Calculated properties

Calculations on monoclinic BNT (C2/m) with AM05 yield an energy relative to the C2/c phase of 0.350 meV/atom. With LDA (VWN), we obtain for monoclinic Mg2Al intermetallic (P21/m) (remark: doubtful: it includes the strain energy of another functional's geometry) an energy relative to the C2/c phase of 9.63 meV/atom.